First-principles data

compound; symmetry; system; functional; remark; result
bare CoSi2(111), ending in a Si-Co-Si trilayer; -; "O atom (in Cl2OW; bonded to W, and to Si and Co of the surface) of reacted WOCl4 (split into Cl2OW (on Co and Si), Cl (on Si) and Cl (on Co and Si)), coverage 0.91 per nm²"; r2SCAN+rVV10; other products may be lower; "bond length O-W 2.01 Å; bond length O-Si (to the surface) 1.67 Å; bond length O-Co (to the surface) 1.98 Å; height above the adsorbate-free surface's top heavy atom 1.2 Å"
hafnium zirconate; Pc; pair made of tungsten incorporated on the hafnium sublattice and the oxygen self-interstitial, C1-symmetry defect of charge 0 at a 3-fold coordinated oxygen site, polar orthorhombic structure with alternating (001) layers of hafnium and zirconium; RPBE at r2SCAN's lattice; -; bond length O-W (at the defect) 1.827 Å